crystal; symmetry; system; theory; remark; result
diamond cubic elemental silicon; -; C_Si-Cᵢ, charge -1, spin 1/2, about C2v symmetry, nucleus: Si with 4 Si at 2.34 to 2.36 Å, 3.43 Å from the atom with the most spin, mean of 4 alike; HSE06 hybrid DFT; -; "net spin on the atom (in its Voronoi cell) 0.026 electrons; net s spin on the atom (in its PAW sphere) 0.004 electrons; net p spin on the atom (in its PAW sphere) 0.009 electrons"
beta-Si3N4; P63/m; P on Si's site next to interstitial H, charge -1, spin 1/2, about C1 symmetry, nucleus: Si with 4 N at 1.72 to 1.74 Å, 2.59 Å from the atom with the most spin; r²SCAN on HSE06 geometries; this charge is never the stable one; net spin on the atom (in its Voronoi cell) 0.035 electrons
α-quartz SiO2; P3221; B on Si's site next to P on Si's site, charge -1, spin 1/2, about C1 symmetry, nucleus: Si with 4 O at 1.60 to 1.63 Å, 3.13 Å from the atom with the most spin; PBEsol on HSE06 geometries; this charge is never the stable one; net spin on the atom (in its Voronoi cell) 0.011 electrons
4H-SiC; P63mc; Ge on Si's site next to a vacancy of C, 4H polytype, charge +1, spin 1/2, on the hexagonal site of Si and the quasi-cubic site of C, about Cs symmetry, nucleus: Si with 4 C at 1.87 to 1.88 Å, 3.07 Å from the atom with the most spin; r²SCAN on HSE06 geometries; -; net spin on the atom (in its Voronoi cell) 0.006 electrons
monoclinic HfO2; P21/c; interstitial Ru, charge +1, spin 1/2, about Ci symmetry, nucleus: Hf with 7 O at 2.03 to 2.28 Å, 3.3 Å from the atom with the most spin, mean of 2 alike; DD-PBE0 on HSE06 geometries; -; net spin on the atom (in its Voronoi cell) 0.000 electrons